DFT results

We ran r²SCAN+rVV10 on a K2Se(110) (Fm-3m)/Ga2AsP(112) (P-4m2) [zincblende (110)] stack and found that its interfacial work of separation is 0.662 J m-2, its minimum distance across the interface d_min is 2.47 Å and its dipole-induced potential shift at the interface is -2.48 eV.

When a SmRh(111) (Pm-3m)/CoSi(110) (P213) stack, coincidence cell 3 is calculated with r²SCAN+rVV10, the interfacial work of separation is 3.61 J m-2, the minimum distance across the interface d_min is 2.24 Å and the junction contact potential is -1.42 eV.

When a NdSb(100) (Fm-3m)/CuAl(001) (C2/m) stack is calculated with r²SCAN+rVV10, the interfacial work of separation is 1.63 J m-2, the minimum distance across the interface d_min is 2.57 Å and the junction contact potential is -0.516 eV.

We ran r²SCAN+rVV10 on monolayer LaOI stacked on monolayer PtO2 and found that its interlayer binding energy is 13.1 meV/Å², its vdW gap width is 3.19 Å and its interface dipole (ID) is -0.138 eV.